Simulation summary

* monoclinic zirconium(IV) oxide (P2$_{1}$/c, monoclinic), hafnium on the zirconium site ($\mathrm{Hf_{Zr}}$), charge 0, atom: Zr with 7 O at 2.05 to 2.28 Å, 3.9 Å from the defect: r2SCAN ground-state Bader charge of Zr 2.66 e, defect-induced change in the Bader charge on zirconium 0.00 e
* HfZrO4 (Pc), vacancy of Hf, polar orthorhombic phase, Hf and Zr in alternate (001) planes, charge -4, atom: Zr with 7 O at 1.96 to 2.43 Å, 3.6 Å from the defect: r2SCAN ground-state Bader charge of Zr 2.63 e, defect-induced change in the Bader charge on zirconium -0.04 e